DFT results

triclinic Ba3NbO6 in P1 | r2SCAN meta-GGA | gap slope with pressure -5.5 meV/GPa | calculated gap slope with log volume 0.45 eV | calculated least direct gap slope with log volume -1.49 eV | log moment slope with log volume 0.08 | hydrostatic bulk modulus 81.8 GPa